Simulation summary

Mg$_{2}$CdTeSe$_{2}$ [Cc, monoclinic]; revTPSS (remark: doubtful: it includes the strain energy of another functional's geometry); alloy formation enthalpy from the Cc parent compounds Mg$_{2}$CdTe$_{3}$ and Mg$_{2}$CdSe$_{3}$ 13.81 meV per atom